When spinel magnesium indium sulfide is calculated with HSEsol, the heat of formation is -0.98 eV atom⁻¹.

We ran r²SCAN on MgNiSi2 (Cmcm) and found that its heat of formation is -0.30 eV atom⁻¹.

We ran r²SCAN on cubic double perovskite Ba2GdRuO6 and found that its heat of formation is -2.71 eV atom⁻¹.

When LiTl4F5 (I4/m) is calculated with r²SCAN, the heat of formation is -2.13 eV atom⁻¹.

We ran r²SCAN on Na2Lu2B2TeO10 (P21/c) and found that its heat of formation is -2.63 eV atom⁻¹.

When rhodium bismuth sulfide (Rh3Bi2S2) (I213, #199) is calculated with r²SCAN, the heat of formation is -0.41 eV atom⁻¹.

We ran HSE06 on indium gallium telluride (InGa2Te3) (C2/m, #12) and found that its heat of formation is -0.45 eV atom⁻¹.

When gold tin antimonide (Au5Sn4Sb) (R-3m, #166) is calculated with r²SCAN, the heat of formation is -0.08 eV atom⁻¹.